- CrPd4 [#87]: LDA (remark: not the ground state) electronic density of states near the Fermi level (within about 0.4 eV) 1.300 states/eV per atom, spin polarization near the Fermi level 28.89 %, maximum site-projected spin moment 2.288 μ_B
- VSi2 (vanadium disilicide) [#153]: BEEF-vdW electronic density of states near the Fermi level (within about 0.4 eV) 0.476 states/eV per atom
- Zr3AuC [#63]: HISS electronic density of states near the Fermi level (within about 0.4 eV) 0.420 states/eV per atom
- SmRh [Pm-3m]: OFR2 electronic density of states near the Fermi level (within about 0.4 eV) 2.504 states/eV per atom, spin polarization near the Fermi level 79.13 %, maximum site-projected spin moment 5.106 μ_B
- FeCoNiAl [#216], neutral Ni-on-Fe antisite, calculated in a cell of 32 atoms: r²SCAN electronic density of states near the Fermi level (within about 0.4 eV) 0.577 states/eV per atom, spin polarization near the Fermi level -49.02 %, net μ_spin per cell 39.26 μ_B, maximum site-projected spin moment 3.187 μ_B
- Ni2Co8Pt [#12]: HSE06 (remark: doubtful: the run may have ended in a false, metastable or unconverged electronic or spin state) electronic density of states near the Fermi level (within about 0.4 eV) 0.358 states/eV per atom, spin polarization near the Fermi level -43.14 %, maximum site-projected spin moment 2.235 μ_B
- TiCoSi [P-62m], Nb substituting for Ti, 1 in 9: BLYP (remark: doubtful: the average over energy may be far from the value at the Fermi level itself, and can even change the other way) electronic density of states near the Fermi level (within about 0.4 eV) 0.740 states/eV per atom
- TaRh2Ni [#123], neutral vacant Rh site, calculated in a cell of 32 atoms: HISS electronic density of states near the Fermi level (within about 0.4 eV) 0.426 states/eV per atom
- LaAu2Zn2 [#139]: HSE12s electronic density of states near the Fermi level (within about 0.4 eV) 0.471 states/eV per atom
- Sc3RhGa3Si2 [#157], Zr replacing Sc, substitution level 1/9: HSE06 electronic density of states near the Fermi level (within about 0.4 eV) 0.261 states/eV per atom
- Hf2Ti3CN4 [#107], Zr replacing Hf (next to 1 C and 5 N), Zr doping level: 10%: rSCAN electronic density of states near the Fermi level (within about 0.4 eV) 0.362 states/eV per atom
- Ta3NbPt5 [#44]: PBEsol electronic density of states near the Fermi level (within about 0.4 eV) 0.880 states/eV per atom, enthalpy of mixing ΔH_mix from the I4/mmm end members Ta4Pt5 and Nb4Pt5 -1.903 meV per atom